First-principles data

## Cu3Co (R-3m)
vdW-DF-C09 results
remark: doubtful: it includes the strain energy of another functional's geometry
formation enthalpy: 0.16 eV/atom

## Rb2TiCl6 (P-3m1)
PBEsol results
formation enthalpy: -1.88 eV/atom
measured: Rb2TiCl6 (Fm-3m): formation enthalpy -1767 kJ/mol

## BaBiAsB2O7 (R3)
MACE-MPA-0+D3(BJ) (machine-learned potential) results
formation enthalpy: -2.24 eV/atom

## Zr3TaCN3 (Amm2)
HSE06 results
remark: doubtful: it includes the strain energy of another functional's geometry
formation enthalpy: -1.48 eV/atom